amorphous Be<sub>0.6</sub>Mg<sub>0.4</sub>O<sub>0.73</sub>N<sub>0.18</sub>/MoS<sub>2</sub> monolayer interface | r2SCAN with hybrid band edges (remark: a learned potential made the glass; this method failed its lab check) | electron barrier 3.146 eV | hole barrier 0.142 eV
interface between ScAl<sub>3</sub> and GaAs (001) | r2SCAN with HSE06 band edges (remark: this method failed its lab check) | electron barrier 0.56 eV | hole barrier 0.66 eV
TiC (100)–ZrSe<sub>3</sub> monolayer interface | r2SCAN+rVV10 with HSE06 band edges (remark: this method failed a lab check: a barrier's change between two contacts, against spectra) | electron barrier 0.657 eV | hole barrier 0.567 eV
CoSi<sub>2</sub> (111)–InSe monolayer interface | r2SCAN+rVV10 with HSE06 band edges (remark: this method failed a lab check: a barrier's change between two contacts, against spectra) | electron barrier 0.656 eV | hole barrier 1.756 eV
α2-Ti<sub>3</sub>Al (10-10)/orthorhombic InS (010) Schottky contact | r2SCAN+rVV10 with HSE06 band edges (remark: this method failed a lab check: a barrier's change between two metals on one substrate) | electron barrier 1.06 eV | hole barrier 0.83 eV
amorphous Ta<sub>0.7</sub>Ti<sub>0.3</sub>O<sub>2.35</sub>/4H-SiC interface | r2SCAN with hybrid band edges (remark: a learned potential made the glass; this method failed a lab check: barrier for electrons) | electron barrier -0.061 eV
YB12 on 4H-SiC(0001) | r2SCAN with HSE06 band edges (remark: this method failed its lab check) | electron barrier 2.48 eV | hole barrier 0.66 eV
interface between Sn (100) and SiC (10−10) (4H type) | r2SCAN+rVV10 with HSE06 band edges | electron barrier 1.60 eV
Sm on ZnTe(001) | r2SCAN with HSE06 band edges (remark: this method failed a lab check: a barrier's change between two contacts on one III–V crystal; this method failed a lab check: a barrier's change between two nitrides or other such compounds on Si or Ge; 4f levels left out) | electron barrier 0.77 eV | hole barrier 1.19 eV
Nb (110)–SnS<sub>2</sub> monolayer interface | r2SCAN+rVV10 with HSE06 band edges (remark: the sheet didn't stay whole; this method failed a lab check: a barrier's change between two contacts, against spectra) | electron barrier 1.225 eV | hole barrier 1.238 eV
hexagonal Cr<sub>2</sub>AlC (0001)/monoclinic LaTaO<sub>4</sub> (001) Schottky contact | r2SCAN+rVV10 with HSE06 band edges (remark: this method failed a lab check: a barrier's change between two metals on one substrate) | electron barrier 1.26 eV | hole barrier 3.74 eV
WB on CdS(0001) | r2SCAN with HSE06 band edges (remark: this method failed its lab check) | electron barrier 0.38 eV | hole barrier 1.78 eV